First-principles data

a collision-limit estimate on ωB97M(2)//PBE0-D3(BJ) gives the gas-phase reaction Pt(EtCp)Me3 → PtMe3 + EtCp (remark: not checked against measurements; far from the other functionals) an upper-limit estimate of log10(k∞ / s⁻¹) at T = 200 °C of -16.6, an upper-limit estimate of log10(k∞ / s⁻¹) at T = 300 °C of -10.0 and an upper-limit estimate of log10(k∞ / s⁻¹) at T = 400 °C of -5.3.